Simulation summary

r2SCAN predicts that LaMg2H7 (P41212) (remark: signs depend on the cell's orientation) has an optical-phonon contribution to the Pockels tensor element r41 of 0.27 pm/V.